Simulation summary

[DFT-HSE06] wurtzite AlN (P63mc), C on N's site next to Ga on Al's site, in its lowest form at each charge (remark: it may have changed its form; not checked against measurements): formation energy at -2% (001) biaxial strain relative to the unstrained crystal, charge state +1, Fermi level at the valence band maximum = -10 meV
[DFT-HSE06] BN (F-43m), Si on B's site, charge 0, spin 1/2, about C3v symmetry, nucleus: B with 4 N at 1.54 to 1.58 Å, 2.62 Å from the atom with the most spin, mean of 3 alike (remark: this charge is never the stable one; the cell is far too small for this state; in a test radical the isotropic part was over 25% off the all-electron value): boron-11 hyperfine tensor eigenvalue closest to zero = -0.52 MHz, intermediate-magnitude principal value of A(¹¹B) = -0.60 MHz, largest-magnitude principal value of A(¹¹B) = 1.41 MHz, core contribution to A_iso(¹¹B) = -0.80 MHz